Calculated properties

laffittite (HgAgAsS3), ε_biax = -4.5% in the (001) plane, all other strains zero | r2SCAN | mean distance to the nearest neighbour: 2.314 Å | shortest distance from S to its first shell of neighbours: 2.239 Å | longest distance from S to its first shell of neighbours: 2.852 Å
molybdenum disulfide, sheet, cell parameters taken from TaS2 | PBE | mean distance to the nearest neighbour: 2.453 Å | height between the outermost atoms: 2.972 Å | mean distance from the Mo site to its 6 nearest neighbours: 2.453 Å
Sc2YLaO6 (P4/mmm), cell parameters taken from LaYTi2O6 | PBEsol | mean distance to the nearest neighbour: 2.089 Å | mean distance from the Sc site to its 6 nearest neighbours: 1.937 Å
Pt4RuMoSi6 (Pm), +1.12% [010]/[001] shear strain | PBEsol | mean distance to the nearest neighbour: 2.424 Å | shortest distance from Pt to its first shell of neighbours: 2.360 Å | longest distance from Pt to its first shell of neighbours: 2.938 Å
AlBSb2, sheet | PBEsol | mean distance to the nearest neighbour: 2.256 Å | height between the outermost atoms: 0.000 Å | lattice constant a: 3.989 Å | lattice constant b: 7.186 Å | mean distance from the Sb site to its first shell of neighbours: 2.201 Å
In2Na2S3 (C2/m), ε_biax = +1.6% in the (010) plane, all other strains zero | PBE | mean distance to the nearest neighbour: 2.701 Å | shortest distance from In to its first shell of neighbours: 2.544 Å | longest distance from In to its first shell of neighbours: 2.791 Å
OsLiGe2O6 (Fm-3m), cell parameters taken from LiOsPb2O6 | PBE | mean distance to the nearest neighbour: 2.104 Å | mean distance from the Ge site to its 12 nearest neighbours: 2.824 Å
WTe2, sheet, -0.5% biaxial strain in its plane | PBEsol | mean distance to the nearest neighbour: 2.705 Å | height between the outermost atoms: 3.636 Å | shortest distance from Te to its first shell of neighbours: 2.705 Å | longest distance from Te to its first shell of neighbours: 2.705 Å
Hf2SnSiO8 (I-4m2), +4.5% biaxial strain in the (100) plane, other dimensions held | r2SCAN | mean distance to the nearest neighbour: 1.873 Å | shortest distance from Sn to its first shell of neighbours: 1.964 Å | longest distance from Sn to its first shell of neighbours: 1.972 Å
Ni3Co2Si10 (Immm), +1.5% [100]/[001] shear strain | PBE | mean distance to the nearest neighbour: 2.319 Å | shortest distance from Ni to its first shell of neighbours: 2.336 Å | longest distance from Ni to its first shell of neighbours: 2.355 Å
CoLiF4 (P21/c), under uniaxial strain of +2% in the [010] direction, other dimensions fixed | PBE | mean distance to the nearest neighbour: 1.930 Å | shortest distance from F to its first shell of neighbours: 1.838 Å | longest distance from F to its first shell of neighbours: 2.055 Å
PbFe2GeI2, sheet | PBE | mean distance to the nearest neighbour: 2.670 Å | height between the outermost atoms: 8.969 Å | lattice constant a: 3.712 Å | mean distance from the Fe site to its 6 nearest neighbours: 2.703 Å
NbSiC2 (P3m1), on the lattice of TiSiC2 | PBE | mean distance to the nearest neighbour: 1.937 Å | mean distance from the Nb site to its 4 nearest neighbours: 2.042 Å
RuSi2 (Fm-3m), cell parameters taken from NiSi2 | PBE | mean distance to the nearest neighbour: 2.357 Å | mean distance from the Ru site to its 8 nearest neighbours: 2.357 Å
InSc2N3 (P-3m1), on the lattice of YSc2N3 | PBE | mean distance to the nearest neighbour: 2.307 Å | mean distance from the In site to its 6 nearest neighbours: 2.373 Å
PbTi2CN2 (P3m1), cell parameters taken from Ti2SnCN2 | PBEsol | mean distance to the nearest neighbour: 2.113 Å | mean distance from the Pb site to its 6 nearest neighbours: 2.476 Å